Simulation summary

Compound & System & Functional & Computed VBM–CBM gap [eV] \\
\hline
WSSe & sheet, +3% uniaxial strain in its plane, at right angles to a shortest lattice vector, other dimensions held & PBE0@PBE & 2.71 \\